Calculated properties

Crystal & Symmetry & System & Functional & Remark & ΔE_f [eV] \\
\hline
Ag3TiF7 & R3m & neutral Ar interstitial, 33-atom cell, from the pure elements & PBEsol & - & 1.23 \\
Sc₅In₂Al & I4/mmm & neutral indium vacancy, 32-atom supercell, elemental reference states & vdW-DF2 & doubtful: it includes the strain energy of another functional's geometry & 1.13 \\
Rb₂AgCoCl₆ & Fm3̄m & neutral silver vacancy, 40-atom supercell, elemental reference states & r2SCAN & doubtful: the run may have ended in a false, metastable or unconverged electronic or spin state & 1.96 \\
Sc4PAsSb2 & P2/m & neutral As interstitial, 32-atom cell, from the pure elements & SevenNet-l3i5 (machine-learned potential) & - & 0.87 \\